{"compound": "SiCl₄* ⟶ SiCl₃* + Cl* on a 7.4 nm⁻² Cl-precovered, Si-terminated Mo₃Si(110) surface", "system": "surface cell area 1.35 nm²", "method": "RPBE//rev-vdW-DF2", "remark": "the layer rearranges into a higher form than its reference, and a lower one may exist; the clean surface's value is doubtful", "energy of the transition state less that on the clean surface, both relative to the gas [eV]": 2.14}